Simulation summary

Q: What does r2SCAN give for tricopper silicide (Cu₃Si) (space group P6₃/mmc)?
A: The volume is 11.6 A^3/atom.

Q: What does r2SCAN give for HgCd2O3 (space group C2/m)?
A: The volume is 14.7 A^3/atom.

Task: estimate the r2SCAN result for ordered AgIn₀.₅Ga₀.₅S₂ (space group I4̄).
Answer: volume 23.0 A^3/atom

Task: estimate the r2SCAN result for Hg₃Ca (space group P6₃/mmc).
Answer: volume 24.6 A^3/atom